First-principles data

1. Ni2AuSn4 intermetallic in R-3m, #166, (11-20) surface plane, film thickness 10.5 Å: r2SCAN+rVV10 electron work function 4.62 eV
2. FeCoNi4S8 (iron cobalt nickel sulfide) in I-4m2, #119: OFR2 density of states within about 0.4 eV of the Fermi energy 0.535 states/eV per atom
3. YAgSnPbS4 in P2/m: DFT (r2SCAN) calculated density 5.735 g/cm³, average nearest-neighbour interatomic distance 2.809 angstrom, unit-cell parameter a 6.920 angstrom, lattice parameter b 4.041 angstrom, unit cell dimension c 7.134 angstrom, β (conventional cell) 109.1 degrees
4. Sr2PdAg3Zn4 in P-4m2, Hg substituting for Zn (site 1 of 3), 12.5% Hg: r2SCAN+SOC density of states within about 0.4 eV of the Fermi energy 0.434 states/eV per atom
5. Co3NiAg2Al6 in I4mm: MACE-MPA-0 (machine-learned potential) polycrystalline shear wave velocity 2.938 km/s, Θ_D (elastic) 415.5 K
6. CuInS2 (copper indium sulfide) in Pna21, #33, (0 1 0) surface plane, film thickness 3.9 Å: DFT (r2SCAN) ionization potential 5.26 eV; vs measured: CuInS2 (I-42d): ionisation energy = 5.05 eV
7. Sr2Ni2GeSi in P4mm, #99: optPBE-vdW volume per atom 23.8 Å³ per atom
8. CaFeSbO5 in C2/c, #15, neutral Xe(i), 32-atom cell, chemical potentials of the pure elements: DFT-PBEsol formation energy 4.45 eV
9. Ni5Ge (nickel germanide) in C2/m, #12, (1 0 0) surface plane, film thickness 3.7 Å: PBEsol+DMFT calculated VBM–CBM gap 0.00 eV
10. L12 TiAl3, Nb(Ti), 1 of 8 replaced: hybrid DFT (HSE06) density of states within about 0.4 eV of the Fermi energy 0.447 states/eV per atom
11. La4In2O (lanthanum indium oxide) in I4/mmm, #139, (1 0 0) surface plane, film thickness 4.9 Å: DFT (r2SCAN) electron work function 2.54 eV
12. Mg2SiO4 in Cmc21, Ga substituting for Si, 1 in 6: DFT (r2SCAN) total spin magnetic moment of the cell 1 μB, largest local magnetic moment (spin contribution) 0.151 μB
13. NbPdSi (niobium palladium silicide) in Pnma, #62: vdW-DF3-opt1 density of states within about 0.4 eV of the Fermi energy 0.571 states/eV per atom
14. Sr2CdO3 (strontium cadmium oxide) in Immm, #71, (1 0 0) surface plane, film thickness 10.6 Å: DFT (r2SCAN) electron affinity (EA) 2.59 eV
15. ordered Pt3Ge1.5Si0.5 in C2/m, #12, neutral Ge(Pt) (next to 3 Ge, 5 Pt and 2 Si), 30-site supercell: DFT (r2SCAN) density of states within about 0.4 eV of the Fermi energy 0.323 states/eV per atom
16. ZrGe2O6 in P-31m, #162: SevenNet-0 (machine-learned potential) volume per atom 10.8 Å³ per atom